scalar-relativistic PBE0 gives the N–Ag pair (neutral atoms, isolated) (lowest-energy state found, with respect to the isolated atoms) (remark: not checked against measurements) an interatomic potential at 1.6 Å of 0.801 eV, an interatomic potential at 1.8 Å of -0.762 eV and an interatomic potential at 2 Å of -1.156 eV. CCSD(T)//ωB97X-D3(BJ) predicts that the gas-phase dissociative electron attachment e⁻ + BrCN → CBr⁻ + N (parent molecule: cyanogen bromide) (remark: not checked against measurements) has a reaction threshold energy from thermochemistry at 0 K of 6.48 eV. r2SCAN+rVV10//rev-vdW-DF2 gives the reaction MoO(Cp)* → MoO* + (Cp)* on Mo(321) (remark: the same calculation in rev-vdW-DF2 missed its lab check) an activation energy from the adsorbed reactant of 0.44 eV. LC-ωPBE-D3(BJ)/SMD//B3LYP-D4 predicts that the aqueous cleavage of the Si-N bond of Si(NH2)2F-NHSiH3 (a cluster model of silicon nitride) by F⁻ (2 further explicit waters, etchant at 1 mol/L, associative path) (remark: this method missed its lab check) has a complexation free energy at 25 °C (reactant complex minus separated reactants) of 28.1 kJ mol⁻¹, a ΔG at 25 °C from the separated reactants to the first transition state (Si–O bond formation with hydrogen transfer) of 77.4 kJ mol⁻¹, a Gibbs free energy of the first intermediate (adduct) relative to the separated reactants at 25 °C of 40.2 kJ mol⁻¹, a Gibbs free energy of TS2 (2 H transfers) relative to the separated reactants at 25 °C of 47.8 kJ mol⁻¹, a Gibbs free energy of the second intermediate (adduct) relative to the separated reactants at 25 °C of -7.0 kJ mol⁻¹ and a Gibbs free energy of TS3 (Si-F bond formation) relative to the separated reactants at 25 °C of 60.1 kJ mol⁻¹. TASK on r2SCAN+rVV10 geometries predicts that a shorted FeCAP made of (001)-oriented Pca21 HfO2 and Al(111) electrodes (MFM stack with abrupt interfaces, single-domain FE of 8 cation layers, FCC aluminum strained to the FE lattice, P counted from nonpolar cubic fluorite) (remark: the same calculation in r2SCAN+rVV10 missed its lab check; the electrode is strained by up to 7.3%; includes any change in the interface's bonding) has a Δφ_Bn on switching P from pointing toward the electrode to pointing away from it of -0.13 eV. RPBE gives Al diffusion along the Σ17 (410)[001] symmetric tilt grain boundary in fcc Cu (remark: the same calculation in r2SCAN missed its lab check) an activation energy for migration of the Al–vacancy pair on Cu sites along [001] of 0.56 eV and an E_m of the Al interstitial/interstitialcy along [001] of 0.28 eV. LAK + Landauer transport gives interstitially dissolved F at the Σ3 (111)[1-10] symmetric tilt grain boundary in CsCl-type RuAl (solute concentration per unit boundary area: 1.62 nm⁻²) (remark: the same calculation in r2SCAN missed its lab check on pure metals' clean boundaries; may not be converged) a ΔRA relative to the clean boundary of -0.22 fΩ m², a specific resistance (resistance × area) of 1.30 fΩ m², a 1 − T̄ (T̄ = mean electron transmission probability) of 64.4 % and a Landauer conductance per unit area of 0.4935 ×10¹⁵ S/m². ωB97X-D3(BJ) gives gaseous TiCl3(OCH2CF3)⁻ (doublet, anion of: trichloro(2,2,2-trifluoroethoxo)titanium) a maximum Cl–Ti–O valence angle of 120 degrees. rev-vdW-DF2//r2SCAN+rVV10 predicts that the etch step (*Si)2(*SiCl)SiCl + HCl(g) → (*Si)(*SiCl)SiCl2 + *SiH (HCl breaking the Si-Si back bond; biaxially strained by -2%) on Si(100)-(2×1):Cl with one Cl per dimer atom (simulation cell of 1.14 nm²) (remark: not checked against measurements) has a reactant adsorption energy (negative if bound) of -0.15 eV and a ΔE (separated reactants → product) of 0.27 eV. LAK on r2SCAN geometries predicts that an In atom (bonded to 5 O; 2.87 Å from the defect) at an O vacancy (charge 0; the missing O was bonded to 1 In, 1 Ga and 1 Zn; nearest metals Zn at 1.7 Å, Ga at 1.7 Å, In at 2.5 Å, Ga at 2.6 Å and In at 2.9 Å) in a-InGaZnO4 (remark: such values missed their lab check, which had only other elements; a learned potential made the glass; includes a lasting rearrangement of the glass) has a nuclear quadrupole interaction constant C_Q(¹¹⁵In) of -238 MHz. PBEsol (partly with r2SCAN force constants) + T-matrix and Boltzmann transport gives a substitutional C impurity at the O site (C_O) in tetragonal GeO2 (charge state 0, defect concentration 1×10²⁰ cm⁻³, orientational average) (remark: the same calculation in r2SCAN missed its lab check; the change in the bonds probably reaches beyond the atoms calculated) a lattice contribution to thermal conductivity at 300 K including boundary scattering with L_b = 20 nm of 12.6 W/m-K, a lattice contribution to thermal conductivity at 300 K including boundary scattering with L_b = 100 nm of 21.6 W/m-K and a lattice contribution to thermal conductivity at 300 K including boundary scattering with L_b = 1000 nm of 31.7 W/m-K. transition-state theory on optB88-vdW//r2SCAN+rVV10 gives the reaction Ru(dmpd)2 → C14H21Ru* + H* (by C-H scission; Ru(dmpd)2 = bis(2,4-dimethylpentadienyl)ruthenium) at a full inhibitor layer of aniline (bound by aniline → C6H6N* + ½ H2; 1.9 per nm²) on bare Ru(0001) surface (supercell area 1.57 nm², p_gas = 10 Pa) (remark: not checked against measurements; assumes that the H is carried off; with estimated vibrations) a log10 of the site-normalised net rate (s⁻¹) at 150 °C, parallel reactions not considered of -0.9, a log10 of the site-normalised net rate (s⁻¹) at 250 °C, parallel reactions not considered of -1.3 and a log10 of the site-normalised net rate (s⁻¹) at 350 °C, parallel reactions not considered of -1.5. RPBE//r2SCAN+rVV10 gives the reaction NH2(surface) + HBr(g) → Br(surface) + NH3(g) on rearranged NH2- and NH-terminated amorphous Si3N4 surface in which 2.6 NH2 groups per nm² have been replaced by bromine (surface area of 1.16 nm² per cell) (remark: not checked against measurements; its edge-sharing tetrahedra may be unusually reactive; one patch of a glass that a learned potential made) a mean ΔE_rxn from zero up to this coverage of -0.33 eV and an average ΔE of reaction over the coverage range from 1.7 per nm² to the present coverage of -0.19 eV. HISS predicts that an N vacancy near the interface of a Si3N4 layer on the polar faces of GaN (5.1 Å into the amorphous Si3N4 from interface 1, the Ga face, (0001), of GaN against Si3N4, total charge +1, reaction: among the atoms of the N vacancy + H2, a step that breaks Si-N, Si-N and H-H and forms H-Si, N-Si, Si-H, Si-H and Si-N) (remark: one path at one site in one model; a more direct path may be much lower; not checked against measurements) has a forward activation energy of 0.58 eV. RPBE on r2SCAN geometries predicts that Al on Ru's site in amorphous Ru70Ta30 (mean over sites) (remark: not checked against measurements; a learned potential made the glass; sites were chosen for an easy hop of the host's atom) has a defect-pair binding energy with a neighbouring V_Ru (positive: attractive, negative: repulsive) of 0.16 eV and a migration barrier into a neighboring Ru vacancy of 0.20 eV. r2SCAN+rVV10 gives the reaction Si-O + H2 → Si-H + H-O of one molecule with one Si-O bond in SiOCN glass (H atomic fraction 11%, model stoichiometry Si40O40N18C10H14) (single typical site: bond length 1.63 Å, Si under attack with 3 O and 1 C neighbors, departing O with 2 Si neighbors and a bond angle of 160°) (remark: the glass is a bond-switching model) a zero-point contribution to the precursor-state energy (referenced to the gas-phase molecule and pristine glass) of 0.11 eV, a ΔZPE‡ relative to the separated gas molecule and glass host of 0.19 eV and a ZPE correction to the reaction energy (from the gas-phase molecule and pristine glass) of 0.26 eV. LAK on r2SCAN geometries gives a Zn atom (bonded to 4 O at 1.95 to 2.13 Å) in amorphous In-Zn mixed oxide with a molar In-to-Zn ratio of 5:1 (no defects, quench #1) (remark: such values missed their lab check; a learned potential made the glass) a ⁶⁷Zn quadrupolar coupling constant C_Q of 20.4 MHz. r2SCAN+rVV10 predicts that the reaction Hf(NMe2)4 → C8H23HfN4* + H* (by C-H scission; Hf(NMe2)4 = tetrakis(dimethylamido)hafnium) at a full inhibitor layer of acetic acid (bound by AcOH + OH* → C2H3O2* + H2O; 3.8 per nm²) on disordered RuO2 layer on Ru(0001), with 3.8 OH per nm² (a model of ruthenium's native oxide) (1.57 nm² cell) (remark: one patch of a glass that a learned potential made) has a q_Bader of the reacting Ru atom at the transition state of 0.97 e, a q_Bader of the reacting O atom at the transition state of -1.00 e, a q_Bader of the reacting C atom at the transition state of 0.29 e and a q_Bader of the reacting H atom at the transition state of 0.44 e. HSE06 gives a substitutional Na impurity at the Al site (Na_Al) in AlAs (using elemental reference phases for the atomic chemical potentials) (remark: not checked against measurements) a formation energy ΔE_f with the Fermi level at the center of the bandgap of 2.87 eV, a thermodynamically stable charge state at E_F = E_VBM + E_g/2 of -2 e, a formation energy (charge +1, Fermi level at VBM) of 2.96 eV, a formation energy (charge 0, Fermi level at VBM) of 3.33 eV, a formation energy (charge -1, Fermi level at VBM) of 3.98 eV and a formation energy (charge -2, Fermi level at VBM) of 4.96 eV. r2SCAN+rVV10 gives the reaction Si-CH3 + H2O → Si-OH + CH4 of one molecule with one Si-CH3 bond in organosilicate glass (SiCOH) with one methyl group to each Si (modelled as Si22C22O33H66) (at one 1.84 Å bond picked as typical, with the attacked Si bonded to 3 O and 1 C, and the leaving C to 3 H and 1 Si at angles of 111°, 111° and 111° to the bond, in the product) (remark: the glass is a bond-switching model) a net charge on the attacked Si by Bader partitioning of 3.27 e and a Bader charge of the oxygen from the molecule of -1.47 e. transition-state theory on rev-vdW-DF2//r2SCAN+rVV10 (no better than guessing on published processes) predicts that the initial uptake of Mo(CO)6 with no inhibitor on bare cubic TaN(100), distorted versus amorphous SiO2 with 4.1 OH per nm² (at 10 Pa precursor) (remark: this method missed its lab check on sticking probabilities; first steps on ideal surfaces, not a film's selectivity; one patch of a glass that a learned potential made; the slab has a lower form; this approach missed its lab check on selectivity; uptake on TaN(100) may be too high) has a base-10 logarithm of the TaN(100)-to-SiO2 uptake rate ratio at 150 °C of 11.6, a base-10 logarithm of the TaN(100)-to-SiO2 uptake rate ratio at 250 °C of 10.3 and a base-10 logarithm of the TaN(100)-to-SiO2 uptake rate ratio at 350 °C of 9.3. r2SCAN+rVV10 predicts that EtI adsorbed on hydroxylated anatase TiO2(001), with 4.7 terminal OH per nm² (coverage 0.78 per nm², intact) (remark: the real surface's reconstruction is left out) has a distortion energy of the surface on adsorption of 0.06 eV, an adsorbate strain energy (distortion/interaction analysis) of 0.00 eV, an adsorbate-slab interaction energy, excluding deformation energies of -0.60 eV and a nonlocal vdW term of the adsorption energy of -0.29 eV. transition-state theory on r2SCAN+rVV10 (no better than guessing on published processes) predicts that the initial uptake of methoxo(methyl)bis(methylcyclopentadienyl)hafnium after the inhibitor (dimethylamino)trimethylsilane (100 Pa; a layer with a one-molecule gap in each cell wherever it stays) on pristine W(110) compared with an amorphous Si3N4 surface carrying 4.3 NH2 and 4.3 NH groups per nm² (at 10 Pa precursor) (remark: this method missed its lab check on sticking probabilities; first steps on ideal surfaces, not a film's selectivity; one patch of a glass that a learned potential made; the limits are for a further step that takes 1 s or no time; the slab has a lower form; this approach missed its lab check on selectivity; uptake on W(110) is rough) has a minimum log10 ratio of the uptake rate on W(110) to that on Si3N4 at 350 °C of 6.9 and an upper estimate of log10 of the uptake rate on W(110) relative to Si3N4 at 350 °C of 8.6. r2SCAN+rVV10 predicts that polar Pca2₁ HfO2 with cation-site fractions of 6.25% In and 6.25% Nb (cell and ions relaxed to zero stress, single Hf28In2Nb2O64 SQS cell) has an average Z*_Born(In) of 3.67 e, an average Z*_Born(Hf) of 5.23 e, an average Z*_Born(Nb) of 6.16 e and an average Z*_Born(O) of -2.59 e.